Simulation summary

Formula; Space group; Theory; K0 [GPa]
Mg2NbN2; P-3m1; r²SCAN+rVV10; 134